Tl₂Sr(SeO₄)₂ (R-3m, rhombohedral) / r2SCAN+rVV10 / modulus of rigidity 12 GPa / Young modulus 33 GPa
CsRb₃V₄F₁₂ (P6₃/mmc, hexagonal) / r2SCAN+U / modulus of rigidity 31 GPa / Young modulus 80 GPa
SrCoAl₂ (Cmcm, orthorhombic) / r2SCAN / modulus of rigidity 39 GPa / Young modulus 94 GPa
LuYO₂ (R-3m, rhombohedral) / r2SCAN / modulus of rigidity 57 GPa / Young modulus 146 GPa
Ca₂Pb₃V₃O₁₂F (P6₃/m, hexagonal), spin polarization neglected / r2SCAN / modulus of rigidity 28.1 GPa / Young modulus 73.9 GPa
FeSi₁₆C₁₅ (Cm, monoclinic) / r2SCAN / modulus of rigidity 162 GPa / Young modulus 385 GPa
TaVAuC (P-3m1, trigonal) / r2SCAN / modulus of rigidity 55 GPa / Young modulus 151 GPa
Ba₁₃W₁₀O₃₉ (R-3m, rhombohedral) / r2SCAN / modulus of rigidity 57 GPa / Young modulus 147 GPa